{"compound": "pristine Ru(0001)", "system": "reaction HfCp(NMe2)3 → Hf(C5H5)(NMe2)2* + NMe2* (HfCp(NMe2)3 = (cyclopentadienyl)tris(dimethylamido)hafnium) at a full inhibitor layer of ethanol (bound by EtOH → C2H5O* + ½ H2; 5.7 per nm²), less one molecule per cell,, 1.57 nm² of surface per supercell", "method": "r²SCAN+rVV10", "remark": "an unconfirmed saddle; the inhibitors move aside, over an unknown barrier", "transition-state Hf–N distance (reacting atoms) [angstrom]": 2.40, "transition-state N–Ru distance (reacting atoms) [angstrom]": 3.05}
{"compound": "pristine Pt(111)", "system": "reaction Hf(NMe2)4 → Hf(NMe2)3* + NMe2* (Hf(NMe2)4 = tetrakis(dimethylamido)hafnium) at a full inhibitor layer of aniline (bound by aniline → aniline*; 1.8 per nm²), 1.67 nm² of surface per supercell", "method": "r²SCAN+rVV10", "remark": "an unconfirmed saddle; the inhibitors move aside, over an unknown barrier", "transition-state Hf–N distance (reacting atoms) [angstrom]": 3.15, "transition-state N–Pt distance (reacting atoms) [angstrom]": 2.16}
{"compound": "pristine Co(0001)", "system": "reaction Hf(NMe2)4 → Hf(NMe2)3* + NMe2* (Hf(NMe2)4 = tetrakis(dimethylamido)hafnium) at a full inhibitor layer of ethanol (bound by EtOH → C2H5O* + ½ H2; 5.4 per nm²), less one molecule per cell,, 1.47 nm² of surface per supercell", "method": "r²SCAN+rVV10", "remark": "an unconfirmed saddle; the reference layer relaxed to a lower form", "transition-state Hf–N distance (reacting atoms) [angstrom]": 2.86, "transition-state N–Co distance (reacting atoms) [angstrom]": 2.05}
{"compound": "pristine W(110)", "system": "reaction [C8H20NSi]* + HfCp(NMe2)3 → NMe2* + [C8H20NSi]Hf(C5H5)(NMe2)2* (HfCp(NMe2)3 = (cyclopentadienyl)tris(dimethylamido)hafnium) at a full inhibitor layer of butyl(dimethylamino)dimethylsilane (bound by SiMe2(nBu)(NMe2) → SiC8H20N* + ½ H2; 2.0 per nm²), less one molecule per cell,, 1.48 nm² of surface per supercell", "method": "r²SCAN+rVV10", "TS Hf···N distance, shorter reacting contact [angstrom]": 3.36, "TS Hf···N distance, longer reacting contact [angstrom]": 4.79, "transition-state N–W distance (reacting atoms) [angstrom]": 2.03}
{"compound": "pristine Cu(111)", "system": "reaction [C6H6N]* + Hf(OtBu)4 → OtBu* + [C6H6N]Hf(OtBu)3 (Hf(OtBu)4 = tetrakis(tert-butoxo)hafnium) at a full inhibitor layer of aniline (bound by aniline → C6H6N* + ½ H2; 5.4 per nm²), less one molecule per cell,, 1.48 nm² of surface per supercell", "method": "r²SCAN+rVV10", "remark": "a surface atom is drawn up, over an unknown barrier; an inhibitor lifts off the surface, over an unknown barrier; an unconfirmed saddle", "transition-state Hf–N distance (reacting atoms) [angstrom]": 2.17, "transition-state Hf–O distance (reacting atoms) [angstrom]": 3.71, "transition-state O–Cu distance (reacting atoms) [angstrom]": 1.86, "transition-state N–Cu distance (reacting atoms) [angstrom]": 2.06}
{"compound": "a-Si3N4 with 4.3 NH2/nm² and 4.3 NH/nm²", "system": "reaction [C2H2N3]* + Hf(NMe2)4 → NMe2* + [C2H2N3]Hf(NMe2)3 (Hf(NMe2)4 = tetrakis(dimethylamido)hafnium) at a full inhibitor layer of 1,2,4-triazole (bound by triazole + NH2* → C2H2N3* + NH3; 3.4 per nm²), 1.16 nm² of surface per supercell", "method": "r²SCAN+rVV10", "remark": "one patch of a glass that a learned potential made; the slab has a lower form", "TS Hf···N distance, shorter reacting contact [angstrom]": 2.43, "TS Hf···N distance, longer reacting contact [angstrom]": 2.58, "TS N···Si distance, shorter reacting contact [angstrom]": 1.89, "TS N···Si distance, longer reacting contact [angstrom]": 2.35}
{"compound": "amorphous SiO2 film surface with an areal OH density of 4.1/nm²", "system": "reaction [C2H2N3]* + HfCp(NMe2)3 → NMe2* + [C2H2N3]Hf(C5H5)(NMe2)2 (HfCp(NMe2)3 = (cyclopentadienyl)tris(dimethylamido)hafnium) at a full inhibitor layer of 1,2,4-triazole (bound by triazole + OH* → C2H2N3* + H2O; 3.4 per nm²), less one molecule per cell,, 1.45 nm² of surface per supercell", "method": "r²SCAN+rVV10", "remark": "an unconfirmed saddle; one patch of a glass that a learned potential made; the slab has a lower form", "TS Hf···N distance, shorter reacting contact [angstrom]": 2.19, "TS Hf···N distance, longer reacting contact [angstrom]": 3.91, "TS N···Si distance, shorter reacting contact [angstrom]": 1.77, "TS N···Si distance, longer reacting contact [angstrom]": 2.63}
{"compound": "amorphous HfO2 film surface with an areal OH density of 6.7/nm²", "system": "reaction [C4H10N]* + HfCl4 → Cl* + [C4H10N]HfCl3 at a full inhibitor layer of butylamine (bound by BuNH2 + OH* → C4H10N* + H2O; 4.2 per nm²), 1.19 nm² of surface per supercell", "method": "r²SCAN+rVV10", "remark": "one patch of a glass that a learned potential made", "TS Hf···N distance, shorter reacting contact [angstrom]": 2.43, "TS Hf···N distance, longer reacting contact [angstrom]": 2.91, "TS Cl···Hf distance, shorter reacting contact [angstrom]": 2.46, "TS Cl···Hf distance, longer reacting contact [angstrom]": 3.00}
{"compound": "bare C54-TiSi2(001)", "system": "reaction Hf(NMe2)4 → Hf(NMe2)3* + NMe2* (Hf(NMe2)4 = tetrakis(dimethylamido)hafnium) at a full inhibitor layer of pyridine (bound by pyridine → C5H4N* + H*; 3.8 per nm²), 1.57 nm² cell", "method": "r²SCAN+rVV10", "remark": "an unconfirmed saddle; the inhibitors move aside, over an unknown barrier; the slab has a lower form", "transition-state Hf–N distance (reacting atoms) [angstrom]": 2.73, "transition-state N–Ti distance (reacting atoms) [angstrom]": 2.21}